gaseous Mo(EtCp)(CO)2(NO)⁻, doublet, anion of: dicarbonyl(ethylcyclopentadienyl)(nitrosyl)molybdenum | ωB97X-D3(BJ) | C–Mo–N valence angle: 96 deg | EtCp-Mo-N angle: 122 degrees